Computed values

According to r²SCAN, La₅Pt₂Ag [I4/mcm] has a nearest neighbours (La–Pt) of 3.05 Å and a nearest neighbours (La–Ag) of 3.46 Å.
At the r²SCAN level, Sc₆As₂S [C2/m] shows a quadrupole coupling size (S) of 2.92 MHz and a highest NQR line (S) of 1.51 MHz.
According to r²SCAN, AgCu₃O₄ [P4₂/m] has a gap slope with pressure of -16.3 meV/GPa, a calculated gap slope with log volume of 2.22 eV, a calculated least direct gap slope with log volume of 2.67 eV, a log moment slope with log volume of 0.50 and a hydrostatic bulk modulus of 136 GPa.
At the r²SCAN level, DyIrGe₂ [Immm] (remark: metallic, and in good metals electrons carry most of the heat) shows a bulk over shear modulus of 2.23, a longitudinal sound speed of 4.44 km/s, a transverse sound speed of 2.35 km/s, a mean sound speed of 2.63 km/s, a Debye temperature of 294 K and a minimum lattice thermal conductivity of 0.72 W/(m K).
According to r²SCAN+rVV10, CeSb [Fm-3m] has a band centre from the Fermi level (filled shells, Sb 5p) of -1.75 eV.
At the HSE level, Rb₂KPbF₈ [P2/m] shows a calculated least direct gap of 4.10 eV and a calculated band gap with spin-orbit coupling of 4.07 eV.
At the r²SCAN level, AgHgPO₄ [Fdd2] shows a r2SCAN gap without the coupling of 0.76 eV.
At the r²SCAN+U shifted to the HSE06 gap level, Li₂CuFeO₄ [P2/m] shows a calculated onset above band gap of 0.26 eV, an onset of direct absorption at 10 per μm of 2.61 eV, a direct absorption at 589 nm of 0.88 per μm and an efficiency of an ideal solar cell 0.5 μm thick by direct absorption of 15.4 %.
At the r²SCAN level, Sr3SF3 [R-3] shows a bulk over shear modulus of 1.72, a longitudinal sound speed of 4.92 km/s, a transverse sound speed of 2.81 km/s, a mean sound speed of 3.13 km/s, a Debye temperature of 332 K and a minimum lattice thermal conductivity of 0.75 W/(m K).
At the r²SCAN level, ordered Ta₀.₅Nb₀.₅Ga [Pmc2₁] shows a bulk modulus of 177 GPa.
According to r²SCAN+rVV10, double perovskite Cs₂BiCuBr₆ has an energy of formation of -1.27 eV per atom.
According to r²SCAN, SrRh₂Al₂ [P4/nmm] has an interband ε2 (0.5 eV) of 74, an interband ε2 (0.75 eV) of 45, an interband ε2 (1 eV) of 39, an interband ε2 (1.25 eV) of 35, an interband ε2 (1.5 eV) of 27 and an interband ε2 (2 eV) of 17.
At the r²SCAN level, MgCu2Ag [Pmmn] shows a quadrupole coupling size (Cu) of 4.68 MHz, a highest NQR line (Cu) of 2.39 MHz, a field gradient Vzz (Ag) of 2.75 ×10²¹ V/m² and a field gradient's asymmetry (Ag) of 0.61.
At the r²SCAN level, GaVS₂ [P6̄m2] shows a mean Bader charge (Ga) of 0.37 e, a mean Bader charge (V) of 1.42 e and a mean Bader charge (S) of -0.89 e.
According to r²SCAN+U shifted to the HSE06 gap, Ni2Mn3O8 [C2/m] has a refractive index at long wavelengths of 2.46, an electronic permittivity of 6.05, a refractive index at 589 nm of 2.62, a birefringence at long wavelengths of 0.152, a birefringence at 589 nm of 0.177 and a Abbe number of 11.
According to r²SCAN+rVV10, Cs₂KIrCl₆ [Fm3̄m] has an electron density of states mass of 2.0 m_e, an effective density of conduction states at 300 K of 7.4e+19 per cm³, a distance to the next conduction band of 0.32 eV, a hole mass of 4.5 m_e, a hole density of states mass of 15 m_e and an effective density of valence states at 300 K of 1.5e+21 per cm³.
At the r²SCAN level, V₂CrCo [P4/mmm] shows a mean interband ε2 from 800 to 2500 nm of 36.
According to r²SCAN, CaMg₃In₉ [C2/m] has a states at the Fermi level per eV per atom of its element (Ca 3d) of 0.29, a states at the Fermi level per eV per atom of its element (In 5s) of 0.13 and a states at the Fermi level per eV per atom of its element (In 5p) of 0.33.
According to r²SCAN, La₄PdAgAu₂ [R3̄m] has a width of hyperbolic range of 0.00 eV and a mean interband ε2 from 800 to 2500 nm of 23.
At the r²SCAN level, FeCo₂Ge₂ [Pmma] shows a mean Bader basin volume (Fe) of 11.4 Å³, a mean Bader basin volume (Co) of 11.1 Å³ and a mean Bader basin volume (Ge) of 14.9 Å³.
According to r²SCAN+rVV10, Na₄Bi₃MnSe₈ [R3̄m] has an electrons per atom (filled shells, Bi 6s) of 2.0, a band centre from the Fermi level (filled shells, Bi 6s) of -10.07 eV, an electrons per atom (filled shells, Bi 6p) of 2.3, an electrons per atom (filled shells, Mn 3d) of 5.3, a band centre from the Fermi level (filled shells, Mn 3d) of -3.22 eV and an electrons per atom (filled shells, Se 4p) of 4.8.
At the r²SCAN+rVV10 shifted to the HSE06 gap level, KBaNpS4 [I4mm] shows a refractive index at 589 nm (across c) of 2.87 and a refractive index at 589 nm (along c) of 2.70.
According to r²SCAN, IrPtZn₅ [P4/mmm] has a unscreened plasma energy of free electrons of 6.83 eV, a least unscreened plasma energy over polarisations of 5.91 eV, a lowest plasmon of 13.93 eV, a plasmonic quality −ε1/ε2 at 633 nm of 0.46, a sunlight absorbed by an opaque piece of 30 % and a daylight through a 10 nm film of 27 %.
At the r²SCAN level, HfPdGa2 [Pnma] shows a mean Bader charge (Hf) of 1.58 e, a mean Bader charge (Pd) of -0.95 e and a mean Bader charge (Ga) of -0.31 e.
At the r²SCAN+U level, SrCaCu2F8 [I-4] shows a nearest neighbours (Cu–F) of 1.89 Å, a nearest neighbours (Ca–F) of 2.31 Å and a nearest neighbours (Sr–F) of 2.43 Å.
At the r²SCAN shifted to the HSE06 gap level, TlTbW₂O₈ [C2/c] shows a refractive index at long wavelengths of 2.23, an electronic permittivity of 4.97, a refractive index at 589 nm of 2.30, a birefringence at long wavelengths of 0.067, a birefringence at 589 nm of 0.072 and a Abbe number of 24.
At the r²SCAN level, Ti₃InC₂ MAX phase shows a mean Bader charge (Ti) of 1.59 e, a mean Bader charge (In) of -0.81 e and a mean Bader charge (C) of -1.99 e.
At the HSE level, BaSi2O2N2 [Pbcn] shows a calculated least direct gap of 4.44 eV and a calculated band gap with spin-orbit coupling of 4.44 eV. Experiment gives BaSi2O2N2 (phase not stated) a band gap of 6.6 eV.
At the r²SCAN shifted to the HSE06 gap level, KPH₂S₂ [C2/c] shows a refractive index at long wavelengths of 1.79, an electronic permittivity of 3.19, a refractive index at 589 nm of 1.83, a birefringence at long wavelengths of 0.253, a birefringence at 589 nm of 0.281 and a Abbe number of 27.
According to r²SCAN, ThHg₂ [P6₃/mmc] has a bulk modulus of 88 GPa.
At the r²SCAN+rVV10 level, Ba₂Ag₃AuSb₄ [P4̄m2] shows a colour CIELAB (L*) of 72, a colour CIELAB (a*) of -3, a colour CIELAB (b*) of -8 and a colour CIELAB (C*) of 8.
At the r²SCAN level, Ba₆RhAu₃ [P2₁/c] shows a states at the Fermi level of 0.65 per eV per atom.